Computed values

Calculations on LaPd4CuSb2 (space group R-3m) with r²SCAN yield a theoretical band gap with SOC of 0.00 eV.
Calculations on SrCo₄In₂Ge₄ (space group I4̄2m) with r²SCAN yield a hydrostatic pressure coefficient of the energy gap of 8.1 meV/GPa, a theoretical V(dE_g/dV) of -0.97 eV, a theoretical direct-gap volume deformation potential a_V of -0.73 eV and a B of 119 GPa.
With r²SCAN, we obtain for Mg₂Ni₃Si₅ (space group Cmc2₁) an atomic volume of 13.5 Å³/atom.
Calculations on Rb₃Gd(BO₃)₂ (space group P3̄m1) with r²SCAN yield a C11 of 156 GPa, a C12 of 39.2 GPa, a C13 of 18.4 GPa, a C33 of 50.5 GPa, a C44 of 2.6 GPa and a C14 of 0.3 GPa.